DFT results

| Compound | Space group | Case | Functional | Remark | Result |
|---|---|---|---|---|---|
| vacuum-separated HfO<sub>2</sub> (100) slab containing 6 cation planes and constructed from the nonpolar orthorhombic structure (space group Pbcn) | - | indexed on a 4.9 × 5.7 × 5.2 Å cell, at +1.5% biaxial strain, bare | HSE06 on r²SCAN+rVV10 geometries | this method missed its lab check; the k-mesh can miss a band edge | depth of the bulk valence band maximum below the average of the two surface vacuum levels 8.86 eV |
| isolated Kr⁰–Te⁰ atom pair | - | lowest electronic state found, relative to the separate atoms | scalar-relativistic r²SCAN | not checked against measurements | energy relative to the separated atoms at R = 0.7 Å 948.0 eV; energy relative to the separated atoms at R = 0.8 Å 577.7 eV; energy relative to the separated atoms at R = 0.9 Å 361.4 eV; energy relative to the separated atoms at R = 1 Å 235.5 eV; energy relative to the separated atoms at R = 1.1 Å 158.7 eV; energy relative to the separated atoms at R = 1.2 Å 109.0 eV |
| Al3Ti | I4/mmm | (211) surface, outer planes as cut: Al/Al/Al/Ti at depths of 0.0/0.4/0.8/1.3 Å, axes: 3.8 × 3.8 × 8.6 Å | optB88-vdW//rev-vdW-DF2 | not checked against measurements | γ<sub>surf</sub> (at mid-range chemical potentials) 1.6 J/m² |
| β-Ga<sub>2</sub>O<sub>3</sub> | - | Ni incorporated on the Ga sublattice (Ni<sub>Ga</sub>), on the Ga site with 6 O neighbours at a mean 2.00 Å, net spin 1 μB at charge 0 and 2 μB at charge -1 | DD-r²SCAN | such barriers missed their lab check, and real ones can be far lower | classical thermal barrier for electron capture from the 1D configuration-coordinate model, starting charge state 0 0.96 eV; electron capture barrier from Marcus theory (initial charge state 0) 1.17 eV |
| amorphous InGaZnO4 (cooled at 3 K/ps) | - | O atom (bonded to 3 In and 1 Ga; 3.69 Å from the defect) at interstitial H (charge +1; as a hydroxyl; nearest metals Zn at 2.3 Å, Ga at 2.4 Å, In at 2.5 Å, In at 2.8 Å and Zn at 3.0 Å) | r2SCAN | such values missed their lab check; a learned potential made the glass; includes a lasting rearrangement of the glass; the sign means little, as η is near 1 | ¹⁷O quadrupole coupling constant (C_Q) -2.78 MHz; asymmetry parameter η of the electric field gradient tensor 0.92 |
| amorphous SiOCN with 11% H (modelled as Si40O40N18C10H14) | - | reaction Si-C + NH3 → Si-NH2 + H-C of one molecule with one Si-C bond, mean over 3 typical bonds | r²SCAN on r²SCAN+rVV10 geometries | the same calculation in r2SCAN+rVV10 missed its lab check on reaction energies; the glass is a bond-switching model | ΔE<sub>r</sub> with respect to the isolated gas molecule and the empty glass host (exothermic if < 0) 0.85 eV |
| Si dangling bond backed by two C and one N near the nitrided SiO<sub>2</sub>/4H-SiC(11-20) interface | - | 0.6 Å into the 4H-SiC from interface 1, total charge +1, reaction: Si-H + H on an anion → bare Si + H2 | r²SCAN + transition-state theory with a kT/h prefactor | one path at one site in one model; the same calculation in HSE06 missed its lab check | log10 of the ZPE-corrected forward rate constant in s⁻¹ at 125 °C -10.2; log10 of the ZPE-corrected forward rate constant in s⁻¹ at 400 °C -0.5; base-10 logarithm of the reverse rate constant (s⁻¹) including zero-point energy at 125 °C 8.5; base-10 logarithm of the reverse rate constant (s⁻¹) including zero-point energy at 400 °C 10.5 |
| Al<sub>5</sub>W | P6<sub>3</sub>22 | exchange of a host Al atom with a neighboring Al vacancy, 2.81 Å jump with fractional vector 0.33, 0.67, 0, from the 2b Al site to the 2d Al site | r²SCAN + a wind-force scattering model | this method missed its lab check; its sign is often wrong in transition metals | electron-wind coefficient K = Z*<sub>wind</sub> ρ for current along the jump (negative for a push along the electron flow) -37 μΩ·cm |
| Ni<sub>2</sub>In<sub>3</sub> | P-3m1 | r2SCAN structure | r²SCAN with spin–orbit coupling + Boltzmann transport with a constant mean free path | not checked against measurements | three-axis average of the transverse orbital MR at a field-mean free path product of 100 T nm 0.88 %; three-axis average of the transverse orbital MR at a field-mean free path product of 1000 T nm 29 %; longitudinal orbital magnetoresistance Δρ/ρ at Bℓ = 100 T nm, averaged over three axes 0.40 %; longitudinal orbital magnetoresistance Δρ/ρ at Bℓ = 1000 T nm, averaged over three axes 8.2 % |
| carbon-depositing step CCHO* → HCO* + C* on the (0001) face of ruthenium | - | - | rev-vdW-DF2 | - | length of the breaking C-C bond at the TS 1.95 angstrom; ν‡ (magnitude of the imaginary frequency, fixed slab) 311 cm^-1; net Bader charge of the adsorbate at the transition state -0.91 e; zero-point energy correction to the forward activation energy -0.04 eV |
| the gas-phase reaction WF6 + SiH(NH2)3 → WHF5 + SiF(NH2)3 | - | second reactant: a molecular model of a hydride on nitride; surface modeled: silicon nitride | r²SCAN-D4//ωB97X-D3(BJ) | not checked against measurements | molar reaction enthalpy Δ<sub>r</sub>H at T = 298 K 16.2 kJ mol⁻¹ |
| Ir | Fm-3m | substitutional Pd on the Ir site at the maximum of the generalized stacking fault energy (GSFE) curve for 1/6[11-2] slip on the (111) plane | RPBE on r²SCAN geometries | not checked against measurements | E<sub>seg</sub> at the site nearest the fault plane, negative for binding -0.199 eV |
| 4H-SiC(0001), with one OH on each top Si atom | - | band of the rock of CH3 bonded to Si (mixed with the antisymmetric Si-C stretch of CH3 bonded to Si; the 2nd highest in wavenumber of 3 such; 2 modes per cell) at the reacting site after the step O-H* + SiMe3(NMe2) → O-SiMe3* + HNMe2, 1.0 nm² cell | r²SCAN+rVV10 | an idealized termination; the product may have lower forms | relative weight of the specified vibration in the band 68 % |
| sulfur at the coincidence-lattice interface between the (111) face of Rh and the (0001) face of Ti | - | substituting on the most compressed Rh site, one solute atom per 1.00 nm², matched at 16:13 surface cells, rotated by 13.9°, Ti strained by 1.6% and 1.6% | r2SCAN | not checked against measurements; an idealized interface, with no sites tried inside the Ti; a lower, rearranged form isn't counted | energy of the segregated solute minus that of the solute on a substitutional site in bulk Rh -0.35 eV |
| amorphous In-Ga oxide (In:Ga = 1:1) | - | O atom (bonded to 4 In; 2.96 Å from the defect) at interstitial H (charge +1; as a hydroxyl; nearest metals In at 2.7 Å, In at 2.7 Å, In at 2.9 Å, Ga at 2.9 Å and In at 3.0 Å) | LAK on r²SCAN geometries | such values missed their lab check; a learned potential made the glass | ¹⁷O quadrupole coupling constant (C_Q) 1.23 MHz |
| gas-phase electron-impact dissociative ionization Pt(CO)<sub>2</sub>(PH<sub>3</sub>) + e⁻ → PH<sub>3</sub>⁺ + Pt(CO)<sub>2</sub> + 2e⁻ | - | - | r²SCAN-D4//ωB97X-D3(BJ) | not checked against measurements | thermochemical onset at 0 K 10.71 eV |